First-principles data

low-density a-InGaZnO₄ (ρ = 5.24 g/cm³), Zn atom (bonded to 3 O; to 4 O without the defect; 2.29 Å from the defect) at an O vacancy (charge 0; the missing O was bonded to 1 In and 3 Zn; nearest metals Zn at 1.8 Å, In at 1.9 Å, Zn at 2.3 Å and Zn at 2.7 Å) by HSE06 on r²SCAN geometries (remark: such values missed their lab check; a learned potential made the glass) => quadrupole coupling C_Q of ⁶⁷Zn 50.0 MHz
β-Si₃N₄(0001) at a coverage of 6.0 F nm⁻² plus 6.0 NH nm⁻², reaction Si* + F* + HCOOH(g) → Si(HCOO)* + HF(g) at a top Si atom (originally bonded to 3 N and 1 F), 1.50 nm² surface cell by HSE06-D3(BJ)//r²SCAN+rVV10 (remark: not checked against measurements) => reaction energy of the ligand's uptake 0.57 eV
single Zr atom on freestanding pristine monolayer 1T-SnS₂ by RPBE on r²SCAN+rVV10 geometries (remark: the same calculation in r2SCAN+rVV10 missed its lab check; may not be converged) => binding energy (at its deepest site, against the free atom, positive if bound) 8.09 eV, energy relative to the free atom (at the transition state for passing through) -4.43 eV
solid Zn(acac)2(py), molecular crystal in the P21/c structure, primitive cell of 4 formula units by rev-vdW-DF2 => density 1.531 g/cm³, lattice constant along the unique axis 27.045 Å
amorphous InGaZnO_x (In/Ga/Zn molar ratio 2/1/2), O atom (neighbours Zn at 1.90 Å (which has 4 O), Zn at 2.05 Å (4 O), In at 2.14 Å (6 O); 2.98 Å from the defect) at an O vacancy (charge +2; the missing O was bonded to 1 In, 1 Ga and 1 Zn; nearest metals Zn at 2.3 Å, Ga at 2.7 Å, In at 3.0 Å, In at 3.1 Å and Ga at 3.4 Å) by LAK with a full core hole on r²SCAN geometries (remark: such values missed their lab check; a learned potential made the glass) => shift of the onset of the O K-edge absorption (relative to the same atom without the defect) -0.04 eV, shift of the centroid of the O K-edge absorption (relative to the same atom without the defect) 0.04 eV
gas-phase dissociative ionization e⁻ + nPrNH2 → CH3CH2CHNH2⁺ + H + 2 e⁻, parent molecule: propylamine by ωB97M-V//ωB97X-D3(BJ) => thermochemical threshold energy at 0 K 9.34 eV
product complex of the gas-phase protolysis Ti(N(CH3)2)4 + HCOOH → Ti(N(CH3)2)3(HCOO) + HN(CH3)2, multiplicity: singlet by ωB97X-D3(BJ) => H-N distance (bond that the reaction forms) 1.01 Å, H-N Mayer bond order (bond that the reaction forms) 0.94
non-crystalline HfO₂ with 6.7 surface OH groups per square nanometer, reaction O-H* + Hf(NEtMe)4 → O-Hf(NEtMe)3* + HNEtMe (Hf(NEtMe)4 = tetrakis(ethylmethylamido)hafnium) at a full inhibitor layer of aniline (bound by aniline + OH* → C6H6N* + H2O; 4.2 per nm²), 1.19 nm² supercell by rev-vdW-DF2//r²SCAN+rVV10 (remark: not checked against measurements; a surface atom is drawn up, over an unknown barrier; an unconfirmed saddle; crowded by its periodic images; one patch of a glass that a learned potential made) => activation barrier (from the adsorbed state) 2.29 eV
amorphous In-Zn-O with In:Zn = 1:5, Zn atom (with a share of the trapped electrons; neighbours O at 1.95, 1.99 and 2.02 Å; nearest metal Zn at 2.44 Å; 3.89 Å from the defect) at an O vacancy holding one H (charge -1; as H on metal; the missing O was bonded to 4 Zn; nearest metals Zn at 1.8 Å, Zn at 1.9 Å, Zn at 2.1 Å, Zn at 2.7 Å and Zn at 3.1 Å) by LAK on r²SCAN geometries (remark: such values missed their lab check; a learned potential made the glass; it may ionize in a larger cell; metals trap two of the electrons, and in HSE06 such forms are almost never as stable as charge +1) => quadrupole coupling C_Q of ⁶⁷Zn 25.1 MHz, field-gradient asymmetry η 0.26
4H-SiC in P63mc, Te on C's site, 4H polytype, quasi-cubic (k) C site, charge +2, no free-carrier scattering, 1e20 defects/cm³, 300 K, relaxation-time approximation by r²SCAN + T-matrix and Boltzmann transport (remark: this method missed its lab check on dopants that give free carriers; the defect's scattering is probably a little low) => phonon frequency (below which 50% of the heat is carried) 2.6 THz, phonon mean free path (below which 50% of the heat is carried) 710 nm
Hf₂Si₂O₅N₂ (amorphous), reaction Si-O + H2O → Si-OH + H-O of one molecule with one Si-O bond, lowest among the bonds of this kind examined by r²SCAN+rVV10 (remark: barely checked against measurements; a learned potential made the glass; probably about 0.2 eV too low, to judge by coupled cluster on molecules; the search is unsure in glasses with a metal; the attacked bond doesn't fully break) => transition-state energy (relative to the free gas and the empty glass) -0.21 eV
Ni(CH3C(CH2)CH3)Cl adsorbed on Al/Ni-terminated NiAl(110) by rev-vdW-DF2 => net Bader charge on the adsorbate -0.89 e, work function change on adsorption (one adsorbate per 0.94 nm²) -0.53 eV, highest harmonic wavenumber of the adsorbate 3046 cm-1
adlayer of atomic Mo on Mo/N-terminated β-Mo2N(001), surface cell area 1.08 nm² by rev-vdW-DF2 (remark: lies above a mixture of thinner and denser layers in rev-vdW-DF2) => work function (16.7 per nm²) 3.38 eV, mean Bader charge per adsorbate (16.7 per nm²) 0.09 e
Al(CH3CH(CH2)CH3) adsorbed on Al/Sc-terminated Al3Sc(111) by RPBE//rev-vdW-DF2 (remark: the same calculation in rev-vdW-DF2 missed its lab check) => formation energy (against Al(s), CH4(g) and H2(g)) 2.89 eV
rock-salt GaN co-doped with 8.33 at.% Zn and 4.17 at.% Nb (cation basis), σ = 0, single SQS configuration, Ga₄₂Zn₄Nb₂N₄₈ by HSE06 on r²SCAN+rVV10 geometries (remark: this method missed its lab check) => computed band gap (counting any defect levels) 2.02 eV
wurtzite AlN with Mg on 16.7% of the cation sites and Zr on 16.7% of the cation sites, (0001) film at +3% biaxial strain, one quasi-random Al32Mg8Zr8N48 cell by r²SCAN+rVV10 (remark: not checked against measurements) => static permittivity perpendicular to c (at fixed strain) 9.91, static permittivity along c (at fixed strain) 15.30
aqueous cleavage of the Si-O bond of Si(OH)2F-OSiH3 (a cluster model of SiO2) by water (helped by NH4⁺), 1 M etchant, 3 more waters treated explicitly, associative channel by LC-ωPBE-D3(BJ)/SMD//B3LYP-D4 (remark: this method missed its lab check) => Gibbs energy of the product complex relative to the separated reactants (25 °C) 34.9 kJ/mol
amorphous InGaZnO_x (In/Ga/Zn molar ratio 1/4/1), O atom (bonded to 3 Ga and 1 Zn; to 1 In and 2 Ga without the defect; 3.34 Å from the defect) at an O vacancy holding one H (charge -1; as H on metal; the missing O was bonded to 3 Ga; nearest metals Ga at 1.8 Å, Ga at 2.0 Å, Ga at 2.3 Å, In at 2.8 Å and Ga at 2.9 Å) by LAK on r²SCAN geometries (remark: such values missed their lab check; a learned potential made the glass; metals trap two of the electrons, and in HSE06 such forms are almost never as stable as charge +1; includes a lasting rearrangement of the glass) => quadrupole coupling C_Q of ¹⁷O -3.36 MHz
gaseous BH2N(C(CH3)(NCH(CH3)2))(CH(CH3)2) by PBE0-D3(BJ) => shortest C-H distance 1.090 Å, longest C-H distance 1.10 Å
w-Al₀.₆₇Sc₀.₃₃N(0001) capacitor (Pt(111) electrodes, shorted, V = 0), 8 cation planes thick, ordered alloy with zigzag chains of the rarer cation, at +2% biaxial strain, fcc Pt strained to fit the film, abrupt single-domain model by r²SCAN+rVV10 (remark: not checked against measurements) => out-of-plane zero-field polarization of the structure in the film's middle (counted from the layered hexagonal structure) 91.9 μC/cm², electric displacement field in the film's middle 92.2 μC/cm², out-of-plane strain in the film's middle (relative to the bulk at the same in-plane lattice) 0.0 %, mean out-of-plane polar cation-anion offset in the bulk 0.43 Å
gas-phase ion-pair formation e⁻ + AlMe2(OH2) → AlMe2⁻ + H2O⁺ + e⁻ by B2GP-PLYP-D3(BJ)//ωB97X-D3(BJ) (remark: not checked against measurements) => thermochemical threshold energy at 0 K 12.16 eV
O-deficient site (V_O) with added H close to the a-Al₂O₃/a-In₃GaZn₂O₈ interface, a-In₃GaZn₂O₈ side of interface 1, d = 1.3 Å by HSE (remark: one site in one model; a nearby site is lower; a lower state of another sort isn't counted; a lower structure may be missing; the passivant doesn't stay bonded at the defect; includes a wider rearrangement of the stack; not checked against measurements) => passivation reaction energy (negative if exothermic) exchanging atoms with H2 molecules (Fermi level at mid-gap of amorphous In3GaZn2O8) -2.24 eV
β1-NiZn in P4/mmm by RPBE => lattice constant a 2.743 Å, lattice constant c 3.317 Å [experimental value: a = 2.76, c = 3.22 Å (β1, tetragonal AuCu type)]
α-quartz SiO₂ in P3₂21, phosphorus replacing silicon paired with the oxygen self-interstitial, global-minimum configuration found for each charge state by DD-r²SCAN (remark: not checked against measurements) => relaxation volume (charge -1, Fermi level at the valence band top) 18.0 Å³, relaxation volume (charge -1, Fermi level at the conduction band bottom) -2.7 Å³, slope of the formation energy with tensile biaxial strain in the (001) plane (charge -1, Fermi level at the valence band top) -144 meV/%, slope of the formation energy with tensile strain under uniaxial stress along [100] (charge -1, Fermi level at the valence band top, minimum over orientations) -71 meV/%, slope of the formation energy with tensile strain under uniaxial stress along [100] (charge -1, Fermi level at the valence band top, maximum over orientations) -53 meV/%
the gas-phase dissociative ionization e⁻ + Zn(acac) → Zn + acac⁺ (rearranged) + 2 e⁻, acac: acetylacetonato by B2GP-PLYP-D3(BJ)//ωB97X-D3(BJ) (remark: not checked against measurements) => thermochemical threshold energy at 0 K 10.13 eV
amorphous InGaZnO_x (In/Ga/Zn molar ratio 3/1/2), In atom (bonded to 4 O and 1 H; to 5 O without the defect; 1.94 Å from the defect) at an O vacancy holding one H (charge +1; as H on metal; the missing O was bonded to 3 In and 1 Ga; nearest metals In at 2.0 Å, In at 2.2 Å, In at 2.3 Å, Ga at 2.8 Å and Zn at 3.2 Å) by HSE06 on r²SCAN geometries (remark: such values missed their lab check, which had only other elements; a learned potential made the glass) => quadrupole coupling C_Q of ¹¹⁵In -114 MHz
gas-phase dissociative ionization e⁻ + AsCl2(NEt2) → AsCl2⁺ + NEt2 + 2 e⁻ by B2GP-PLYP-D3(BJ)//ωB97X-D3(BJ) (remark: not checked against measurements) => thermochemical threshold energy at 0 K 11.20 eV
the aqueous equilibrium [MoCl3(OH)(H2O)2] + Cl⁻ + H⁺ ⇌ [MoCl4(H2O)2] + H2O by LC-ωPBE-D3(BJ)/SMD//B3LYP-D4 with no outer waters and a literature proton hydration energy (remark: not checked against measurements, and ωB97M-V/SMD's mean absolute error on binding constants is 8.1 log units) => log10 of the equilibrium constant at 25 °C 1.9
the reaction CH3C(CH2)CH3* → CH3C(CH2)CH2* + H* on Cu(111) by harmonic transition-state theory on optB88-vdW//rev-vdW-DF2 (remark: the same calculation in rev-vdW-DF2 missed its lab check on barriers) => log10 of the forward rate constant in s⁻¹ (200 °C) 1.6, log10 of the forward rate constant in s⁻¹ (300 °C) 3.5, log10 of the forward rate constant in s⁻¹ (400 °C) 4.8, log10 of the backward rate constant in s⁻¹ (300 °C, per site at unit coverages) 8.1, log10 of the reaction probability per collision from the gas (300 °C) -7.5
Al in Fm-3m, (331) surface, unreconstructed, vicinal to (111) by r²SCAN+rVV10 on rescaled PBEsol geometries (remark: not checked against measurements) => surface energy 1.25 J/m2 [experimental value: Al (Fm-3m): mean surface energy = 1.12 J/m²]
the gas-phase reaction Y(tBu)Cl2 → YCl2 + tBu by PBE0-D3(BJ) => Y-C distance to the leaving ligand in the reactant 2.288 Å, total Wiberg-Mayer bond order to the leaving ligand 0.73, relaxed force constant of the bond that breaks 168 N/m, Bader charge on the leaving ligand in the reactant -0.55 e, electronic dissociation energy to unrelaxed fragments 272 kJ/mol
ring species cyclo[C(CH₃)(SiH₃)CHCHCHCH] adsorbed on Si-terminated PtSi(011), axes ordered b < a < c by detailed balance with unit sticking on r²SCAN+rVV10//rev-vdW-DF2 (remark: the same calculation in rev-vdW-DF2 missed its lab check on binding energies) => log10 of the desorption rate constant in s⁻¹ (200 °C) -4.1, log10 of the desorption rate constant in s⁻¹ (300 °C) -0.2, log10 of the desorption rate constant in s⁻¹ (400 °C) 2.6